First-principles data

CdLa2O6Si (space group R-3), at the lattice parameters of MgLa2SiO6
functional: HSE06+BSE
remark: doubtful
binding energy of the lowest direct exciton: 0.504 eV
refractive index at 589 nm with excitons: 2.163

fergusonite lutetium niobate (space group C2/c)
functional: HSE06+BSE
remark: doubtful
binding energy of the lowest direct exciton: 0.828 eV
refractive index at 589 nm with excitons: 2.255

RbCaCO3F (space group P-6m2), on the lattice of RbSrCO3F
functional: HSE06+BSE
binding energy of the lowest direct exciton: 1.895 eV
refractive index at 589 nm with excitons: 1.634

LaNaSe2 (space group P-3m1)
functional: G0W0+BSE
remark: doubtful
binding energy of the lowest direct exciton: 0.501 eV
energy of the lowest bright exciton: 3.266 eV
refractive index at 589 nm with excitons: 2.539

Ba2CuFO2 (space group R-3m)
functional: HSE06+BSE
binding energy of the lowest direct exciton: 1.293 eV
energy of the lowest bright exciton: 2.676 eV

C3IN (space group P2_1/m)
functional: HSE06+BSE
binding energy of the lowest direct exciton: 1.956 eV

Ba2LaO6Ta (space group R-3)
functional: HSE06+BSE
remark: doubtful
binding energy of the lowest direct exciton: 0.672 eV
refractive index at 589 nm with excitons: 2.192

BNbO4 (space group I-4), at the lattice parameters of BVO4
functional: HSE06+BSE
binding energy of the lowest direct exciton: 1.911 eV
energy of the lowest bright exciton: 4.463 eV
refractive index at 589 nm with excitons: 1.852

O4SnZr (space group C2/c)
functional: HSE06+BSE
binding energy of the lowest direct exciton: 0.408 eV
energy of the lowest bright exciton: 4.838 eV
refractive index at 589 nm with excitons: 2.240

lutetium tantalate (LuTaO4) (space group P2/c), at the lattice parameters of GaTaO4
functional: HSE06+BSE
remark: doubtful
binding energy of the lowest direct exciton: 0.682 eV
refractive index at 589 nm with excitons: 2.252

RbMgInCl6 (space group P312)
functional: HSE06+BSE
binding energy of the lowest direct exciton: 1.597 eV
energy of the lowest bright exciton: 3.990 eV
refractive index at 589 nm with excitons: 1.794

indium niobate (InNbO4) (space group P2/c)
functional: HSE06+BSE
binding energy of the lowest direct exciton: 0.546 eV
energy of the lowest bright exciton: 4.530 eV
refractive index at 589 nm with excitons: 2.304